Simulation summary

SrPd₂As₂ (space group #139) by PBE => electronic density of states near the Fermi level (within about 0.2 eV) 0.405 states/eV per atom, directionally averaged bare plasma frequency 4.805 eV, intraband plasma frequency ω_p (E ∥ ab) 4.223 eV, intraband plasma frequency ω_p (E ∥ c) 5.796 eV, direction-averaged ρλ 14.50 10⁻¹⁶ Ω m², basal-plane resistivity scaling figure of merit (ρ_0λ) 18.11 10⁻¹⁶ Ω m²
CoCuSbP (space group #156) by r²SCAN => electronic density of states near the Fermi level (within about 0.2 eV) 0.486 states/eV per atom, mean magnitude of the group velocity on the Fermi surface 5.330 10⁵ m/s
PbSiCSn (space group P3m1), on the lattice of GeSiCSn by LDA => electronic density of states near the Fermi level (within about 0.2 eV) 0.335 states/eV per atom
cubic perovskite lanthanum titanium trioxide, in the unit cell of InTiO₃ by revPBE => electronic density of states near the Fermi level (within about 0.2 eV) 0.423 states/eV per atom
FeB-type titanium monosilicide, under uniaxial strain of -1.5% in the [010] direction by r²SCAN => electronic density of states near the Fermi level (within about 0.2 eV) 0.288 states/eV per atom, energy relative to the unstrained structure 2.539 meV atom⁻¹, applied uniaxial stress (σ > 0 for tension) -3.479 GPa
HgPtBi (space group #129), at 1.5 GPa by WC (remark: doubtful) => electronic density of states near the Fermi level (within about 0.2 eV) 0.495 states/eV per atom
Au₃Cu₃Sn₂ (space group #38), under uniaxial strain of -1.5% in the [010] direction by PBEsol => electronic density of states near the Fermi level (within about 0.2 eV) 0.266 states/eV per atom, energy relative to the unstrained structure 0.626 meV atom⁻¹, applied uniaxial stress (σ > 0 for tension) -0.731 GPa
ordered Hf₀.₅Ti₀.₅O (space group #166) by PBEsol => electronic density of states near the Fermi level (within about 0.2 eV) 0.621 states/eV per atom, mean magnitude of the group velocity on the Fermi surface 4.074 10⁵ m/s
Co2NiCu2Al5 (space group P4mm), -1.5% biaxial strain in the (001) plane by PBEsol => electronic density of states near the Fermi level (within about 0.2 eV) 0.356 states/eV per atom, largest local spin magnetic moment μ_spin 0.375 Bohr magnetons, energy relative to the unstrained structure 3.175 meV atom⁻¹, average of the two in-plane principal stresses (tension taken as positive) -3.261 GPa
Mg₃Lu (space group #221) by PBEsol => electronic density of states near the Fermi level (within about 0.2 eV) 0.774 states/eV per atom, mean magnitude of the group velocity on the Fermi surface 5.397 10⁵ m/s, Voigt–Reuss–Hill shear modulus 16.08 GPa, Young's modulus E in the Hill approximation 42.94 GPa, elastic stiffness c11 46.94 GPa, elastic stiffness c12 41.64 GPa
silver aluminum telluride (AgAlTe₂) (space group #164), under biaxial strain of -1.5% in the (0001) plane by rSCAN => electronic density of states near the Fermi level (within about 0.2 eV) 0.117 states/eV per atom
HfTa₂N₃ (space group #164) by LDA => electronic density of states near the Fermi level (within about 0.2 eV) 0.372 states/eV per atom
layered perovskite Sr₂MoO₄, under biaxial strain of -1.5% in the (001) plane by PBEsol => electronic density of states near the Fermi level (within about 0.2 eV) 0.291 states/eV per atom, energy relative to the unstrained structure 7.419 meV atom⁻¹, average of the two in-plane principal stresses (tension taken as positive) -5.756 GPa
IrCu₂Al₃ (space group #42) by LDA => electronic density of states near the Fermi level (within about 0.2 eV) 0.332 states/eV per atom
CdGa₂PbO₆ (space group #164) by revPBE => electronic density of states near the Fermi level (within about 0.2 eV) 0.274 states/eV per atom
Au3Ag3Sn2 (space group Pm), +4.5% shear strain between [001] and [010] by PBEsol (remark: doubtful) => electronic density of states near the Fermi level (within about 0.2 eV) 0.310 states/eV per atom
Cs2TiPAs (space group Immm), on the lattice of Cs2ZrPAs by PBE => electronic density of states near the Fermi level (within about 0.2 eV) 0.453 states/eV per atom, spin polarization ratio near the Fermi energy 8.79 %, largest local spin magnetic moment μ_spin 0.754 Bohr magnetons
CsCl-type nickel monoaluminide, under biaxial strain of -1.6% in the (110) plane by WC => electronic density of states near the Fermi level (within about 0.2 eV) 0.404 states/eV per atom, mean magnitude of the group velocity on the Fermi surface 7.422 10⁵ m/s
SiPd (space group #216) by PBEsol => electronic density of states near the Fermi level (within about 0.2 eV) 0.432 states/eV per atom, mean magnitude of the group velocity on the Fermi surface 9.859 10⁵ m/s, elastic stiffness c11 99.12 GPa, elastic stiffness c12 111.6 GPa, elastic stiffness c44 -13.66 GPa
TiVS₄, nanosheet by r²SCAN+rVV10 => electronic density of states near the Fermi level (within about 0.2 eV) 0.314 states/eV per atom, spin polarization ratio near the Fermi energy 80.76 %, largest local spin magnetic moment μ_spin 1.175 Bohr magnetons
CoPd (space group #166) by WC => electronic density of states near the Fermi level (within about 0.2 eV) 1.102 states/eV per atom, mean magnitude of the group velocity on the Fermi surface 3.522 10⁵ m/s, spin polarization ratio near the Fermi energy -74.44 %, largest local spin magnetic moment μ_spin 1.927 Bohr magnetons; vs observed: CoPd (phase not stated): ordered moment = 1.97 μB (for Co, neutron diffraction)
Nb₆PtAu (space group #200) by r²SCAN => electronic density of states near the Fermi level (within about 0.2 eV) 1.151 states/eV per atom
WPb₂ (space group #180), under biaxial strain of +2% in the (0001) plane by PBE => electronic density of states near the Fermi level (within about 0.2 eV) 0.626 states/eV per atom
Pt (space group Fm-3m) by LDA => electronic density of states near the Fermi level (within about 0.2 eV) 1.783 states/eV per atom, mean magnitude of the group velocity on the Fermi surface 4.327 10⁵ m/s